Computed values

CH3CH2I* dissociation to CH2CH2I* + H* on I/Mo(110) with 5.3 I atoms/nm², lateral cell area: 1.12 nm² | optB88-vdW//rev-vdW-DF2 (remark: not checked against measurements; the layer rearranges into a higher form than its reference, and a lower one may exist) | ΔEr (each adsorbed species calculated separately) 0.45 eV
the reaction HfCpCl3* → HfCpCl2* + Cl* on Si-terminated HfSi(210) (axes b < c < a) | rev-vdW-DF2 (remark: this method puts whole depositions too far uphill) | ΔEr (each adsorbed species calculated separately) -0.31 eV
hydroxylated anatase-phase TiO2 (001), terminal OH site density 4.7 per nm², reaction O-H* + O-Ti(NEt2)3* → (O)2Ti(NEt2)2* + HNEt2 (later ligand exchange; following O-H* + Ti(NEt2)4 → O-Ti(NEt2)3* + HNEt2; the grafted Ti is bonded to one O of the surface), lateral cell area of 1.28 nm² | r²SCAN+rVV10 (remark: not checked against measurements) | ΔE_rxn (separated products, best site found) -0.22 eV
reaction AlH(Me-amd)* → AlH* + Me-amd* on Al/Cu-terminated η2-CuAl(001) (axes b < c < a), Me-amd: N,N'-dimethylacetamidinate | rev-vdW-DF2 (remark: this method puts whole depositions too far uphill) | ΔEr (each adsorbed species calculated separately) 0.13 eV
the reaction SiH2Cl2* → SiHCl2* + H* on Co/Si-terminated CoSi(100) precovered with 8.5 Cl per nm², 1.17 nm² cell | optB88-vdW//rev-vdW-DF2 (remark: not checked against measurements; the surface itself rearranges; it may split as it lands) | ΔEr (each adsorbed species calculated separately) 1.16 eV
hydrogen-terminated silicon (110) with one Si-H bond per top-layer atom, etch step (*Si)(*SiH)SiI2 → the surface without it + SiI2(g) (SiI2 leaving; once the site has reacted with 1 HI), 1.25 nm² slab model | rev-vdW-DF2//r²SCAN+rVV10 (remark: not checked against measurements) | energy of reaction to the adsorbed products, before desorption 0.19 eV
hydroxylated monoclinic ZrO2(-111), with 2.3 terminal OH, 2.3 bridging OH and 2.3 H2O per nm², etch step *Zr + *OH + HF(g) + HF(g) → *Zr-F + HF(g) + H2O(g) (HF turning OH into H2O, with a second HF as the proton's relay), 1.33 nm² cell | RPBE//r²SCAN+rVV10 (remark: not checked against measurements; the product is barely a minimum) | reaction energy ΔEr (free reactants to adsorbed products, desorption excluded) -0.80 eV | energy change on desorption of both gaseous product molecules 0.23 eV
splitting of chemisorbed CH2CH(CH2)N into adsorbed CH2CHCH2 and a nitrogen adatom on Al-terminated NiAl(100) | optB88-vdW//rev-vdW-DF2 (remark: not checked against measurements) | ΔEr (each adsorbed species calculated separately) -0.32 eV